At the HISS level, a (001) slab of yttrium silver selenide Y2AgSe [#63] (8.3 Å slab) shows a work function Φ of 3.20 eV.
According to DFT (r2SCAN), Ti2Ir2SiGe [Pmn21] has a formation energy from the elements of -0.92 eV per atom.
According to HISS, a (010) slab of gallium germanide Ga5Ge [#65] (17.9 Å slab) has a work function Φ of 4.43 eV.
According to hybrid DFT (HSE06), the Zr_{Hf} defect in Hf4GeSi [#124] (1 of 16 replaced) has a density of states within about 0.4 eV of the Fermi energy of 0.306 states/eV per atom.
At the DFT (PBEsol) level, the Pt_{Pd} defect (site 2 of 4) in MnFePd2Ni4 intermetallic [#6] (doped with 12.5% platinum) shows a unit-cell parameter a of 7.261 Å, a cell length b of 3.632 Å, a cell parameter along the c axis of 8.109 Å, a ⟨d⟩ from the doped site to its 12 NNs of 2.595 Å and a volumetric strain based on volume per atom of 0.172 %.
According to r2SCAN+SOC, the neutral Rh_{Mo} defect in Mo2RhPt intermetallic [#123] (32 atoms/cell) has a density of states within about 0.4 eV of the Fermi energy of 0.737 states/eV per atom.
According to HSE06+D3(BJ), Ta substituting for Nb in 3R-NbSe2 [R3m] (25% Ta) (remark: doubtful: the cells may differ in a second way, such as a distortion that only some of them made, so their differences needn't come from the stated change) has a density of states within about 0.4 eV of the Fermi energy of 0.516 states/eV per atom.
At the DFT (LDA) level, neutral vanadium on the Ga site in VCuGa2 intermetallic [#123] (32-atom supercell, referenced to the pure elements) (remark: doubtful: it includes the strain energy of another functional's geometry) shows an energy of formation of 0.64 eV.